At the r2SCAN+rVV10 level, a surface Ta atom (bonded to H and 10 Ta, and to C of the adsorbate; level with the adsorbate-free surface's top heavy atom; one of 2 alike) beside the adsorbed product of the step GaMe3 → GaMe2* + Me* on clean Ta(110) (areal coverage of 0.81 per square nanometer) (remark: the product may have lower forms) shows a d(Ta–H) of 2.31 angstrom, a minimum Ta–Ta bond length of 2.77 angstrom, a maximum Ta–Ta bond length of 3.35 angstrom and a r(Ta_surf–C_ads) of 2.39 angstrom.